DFT results

Crystal; Theory; Energy referenced to the starting point [eV]
Si: silicon with 2 B and 1 Pt added, and 1 Si removed, in charge state −2, structure b0d39d; r2SCAN; -0.10